r²SCAN gives the In3Ru (100) surface (P4_2/mnm, no. 136) (outermost layer 2 In, subsurface RuIn2, from the bulk band edges) an electron affinity χ of 4.11 eV.